Simulation summary

At the r²SCAN level, a neutral vacant rhenium site in MoReS₂Te₂ (space group Imm2) (relative to the pure elements, supercell of 24 atoms) shows a formation energy E_f of 2.39 eV. At the revPBE level, a neutral O vacancy (next to 3 Al) in In2GaAlO6 (space group P-6m2) (30-atom cell, from the pure elements) (remark: doubtful: it includes the strain energy of another functional's geometry) shows a formation energy E_f of 5.78 eV. At the PBEsol level, a neutral vacant tin site (next to 6 S) in TiSn₃S₇Se (space group Cm) (relative to the pure elements, supercell of 24 atoms) shows a formation energy E_f of 1.98 eV. According to LDA, a neutral Ti-on-Zr antisite in ZrTiO4 (space group I-4m2) (under +1.6% of biaxial strain in the (001) plane, 30-atom cell, from the pure elements) (remark: doubtful: it includes the strain energy of another functional's geometry) has a formation energy E_f of 1.50 eV. According to PBEsol, neutral antisite gallium on the ruthenium sublattice in intermetallic RuRhGa₂ (space group Fm3̄m) (relative to the pure elements, supercell of 32 atoms) (remark: doubtful) has a formation energy E_f of 1.12 eV. At the PET-OMat-S (machine-learned potential) level, a neutral vacant arsenic site in CuAu-I ordered In₀.₅Ga₀.₅As (space group P4̄m2) (relative to the pure elements, supercell of 32 atoms) shows a formation energy E_f of 2.12 eV. At the PBEsol level, neutral antisite nitrogen on the germanium sublattice in ordered Ge₁.₅Si₁.₅N₄ (space group P6̄) (relative to the pure elements, supercell of 28 atoms) shows a formation energy E_f of 6.96 eV. At the r²SCAN+rVV10 level, the neutral niobium self-interstitial in niobium molybdenum selenide NbMoSe₄ (space group P6̄m2) (relative to the pure elements, supercell of 24 atoms) (remark: doubtful: it includes the strain energy of another functional's geometry) shows a formation energy E_f of 0.73 eV. According to PBEsol, neutral antisite silicon on the arsenic sublattice in ZnSiAsSb (space group R3m) (relative to the pure elements, supercell of 28 atoms) has a formation energy E_f of 1.28 eV. At the MACE-MPA-0 (machine-learned potential) level, a neutral vacant oxygen site (site 3 of 6) in HgZnSeSO₈ (space group Pm) (relative to the pure elements, supercell of 24 atoms) shows a formation energy E_f of 2.50 eV. According to PBE, a neutral vacant nitrogen site (next to 1 In, 1 Sc and 4 Y) in yttrium scandium indium nitride YSc₂InN₄ (space group P4mm) (relative to the pure elements, supercell of 32 atoms) has a formation energy E_f of 2.79 eV. At the r²SCAN level, neutral antisite gallium on the indium sublattice in indium gallium oxide InGaO₃ (space group R32) (relative to the pure elements, supercell of 40 atoms) shows a formation energy E_f of -0.54 eV.